Computed values

With r²SCAN+rVV10, we obtain for Bi$_{2}$Te$_{2}$Se(0001) on a GeSb$_{2}$Te$_{4}$(0001) substrate a work of separation of 0.321 J/m², a shortest distance across of 3.89 Å and an interface dipole of 0.0114 eV.
With r²SCAN+rVV10, we obtain for R3m MoS2(0001) on F-43m InP(111)B a work of separation of 0.260 J/m², a shortest distance across of 3.44 Å and an interface dipole of -0.0525 eV.
With r²SCAN+rVV10, we obtain for C2/m TaSb2(10-1) on Fm-3m Rb2TeCl6(111) (remark: this method failed a lab check: work of separation) a work of separation of 0.218 J/m².
With r²SCAN+rVV10, we obtain for P63/mcm Zr5Al3C(10-10) on I-42d AgAlS2(101) (remark: this method failed a lab check: work of separation) a work of separation of 2.14 J/m².
Calculations on WN(10$\bar{1}$0) on a TiSb$_{2}$(110) substrate with r²SCAN+rVV10 yield a work of separation of 1.74 J/m², a shortest distance across of 2.06 Å and a contact potential of 0.313 eV.
Calculations on P6/mmm HfB2(11-20) on Fm-3m Cu(100), fit 4 with r²SCAN+rVV10 yield a work of separation of 3.83 J/m², a shortest distance across of 2.13 Å and a contact potential of -0.223 eV.
With r²SCAN+rVV10, we obtain for P63mc CdSe(10-10) on Pm-3m BaSnO3(100) a work of separation of 0.929 J/m², a shortest distance across of 2.30 Å and an interface dipole of 1.48 eV.
With r²SCAN+rVV10, we obtain for La$_{2}$Si$_{2}$O$_{7}$(100) on a KLaS$_{2}$(0001) substrate a work of separation of 1.10 J/m², a shortest distance across of 2.62 Å and an interface dipole of 1.23 eV.
Calculations on X1 oxyorthosilicate-type La$_{2}$SiO$_{5}$($\bar{1}$01) with an Ag(111) overlayer with r²SCAN+rVV10 (remark: this method failed a lab check: a work of adhesion's change between two substrates) yield a work of separation of 0.710 J/m², a work of adhesion (at most twice the metal's surface energy) of 0.713 J/m² and a contact angle of 115 degrees.
Calculations on Na(110) on a ScNi$_{2}$(110) substrate with r²SCAN+rVV10 yield a work of separation of 1.46 J/m², a shortest distance across of 2.81 Å and a contact potential of -1.29 eV.
With r²SCAN+rVV10, we obtain for a Cu2ZnGeS4 (110)/PbS (110) stack a work of separation of 0.738 J/m², a shortest distance across of 2.17 Å and an interface dipole of 0.493 eV.
Calculations on monoclinic Ga$_{2}$O$_{3}$(100) on a Rh$_{2}$S$_{3}$(100) substrate with r²SCAN+rVV10 yield a work of separation of 0.683 J/m², a shortest distance across of 2.38 Å and an interface dipole of -0.526 eV.